Calculated properties

LDA predicts that a neutral C-on-N antisite defect (site 1 of 3) in trigonal ZrNb₃CN₃ (P3m1) (32-atom supercell) has a DOS within ~0.4 eV of E_F of 0.390 states/eV per atom. MGGAC gives tetragonal CaMgAg₅(100) surface (I-4m2) (3.5 Å thin film) a vacuum work function of 4.20 eV.